{"formula": "Sc3Pt2Zn9", "sg": "C2/m", "xc": "DFT-PBEsol", "density of electronic states g(E) within roughly 0.4 eV on either side of the Fermi level [states/eV per atom]": 0.482}
{"formula": "Cs2TeO2F4", "sg": "C2/m", "case": "nitrogen atom occupying an oxygen lattice site (NO), 1 in every 8 substituted", "xc": "DFT-r2SCAN", "unit-cell edge length a [Å]": 11.00, "lattice parameter b [Å]": 6.307, "lattice constant c [Å]": 5.071, "average nearest-neighbor distance at the doped site [Å]": 1.927, "relative variation of the volume per atom [%]": 0.823}
{"formula": "TiMn2Sb", "sg": "Fm-3m", "case": "neutral antimony monovacancy (VSb), 32-site supercell, all Δμ = 0 relative to the elemental phases", "xc": "PET-OMat-S (machine-learned potential)", "energy of formation [eV]": 4.02}
{"formula": "Y5SnS4", "sg": "I4/m", "case": "(100) surface, 13.3 Å film", "xc": "DFT-r2SCAN", "remark": "doubtful", "density of electronic states g(E) within roughly 0.2 eV on either side of the Fermi level [states/eV per atom]": 0.456}